First-principles data

amorphous Ti$_{42}$C$_{17}$N$_{41}$ with one Ti atom replaced by Zn, averaged over sites by RPBE on r²SCAN geometries (remark: not checked against measurements; a learned potential made the glass; some hops end in hardly any well; other atoms move most in some hops; some hops differ from the host atom's; sites were chosen for an easy hop of the host's atom) => ΔQ relative to Ti self-diffusion (ΔE$_m$ − E$_b$, vacancy mechanism, E$_b$ > 0 for attraction) -1.31 eV
amorphous Ti$_{42}$C$_{17}$N$_{41}$ with one Ti atom replaced by Pd, averaged over sites by r²SCAN (remark: not checked against measurements; a learned potential made the glass; some hops end in hardly any well; some hops differ from the host atom's; sites were chosen for an easy hop of the host's atom) => ΔQ relative to Ti self-diffusion (ΔE$_m$ − E$_b$, vacancy mechanism, E$_b$ > 0 for attraction) -0.85 eV
W on Ti's site in amorphous Ti42Si8N50, mean over sites by RPBE on r²SCAN geometries (remark: not checked against measurements; a learned potential made the glass; other atoms move most in some hops; sites were chosen for an easy hop of the host's atom) => ΔQ relative to Ti self-diffusion (ΔE$_m$ − E$_b$, vacancy mechanism, E$_b$ > 0 for attraction) 0.52 eV
amorphous TiN with one Ti atom replaced by Au, averaged over sites by PBEsol on r²SCAN geometries (remark: not checked against measurements; a learned potential made the glass; some hops differ from the host atom's; other atoms move most in some hops; some hops don't start from their lowest state; sites were chosen for an easy hop of the host's atom) => ΔQ relative to Ti self-diffusion (ΔE$_m$ − E$_b$, vacancy mechanism, E$_b$ > 0 for attraction) -1.23 eV